Simulation summary

Ca2MgO3 in P-3m1, (10-12) surface, ending in Ca2MgO3 over Ca2MgO3, from the bulk band edges / r²SCAN / E_vac − E_VBM: 4.51 eV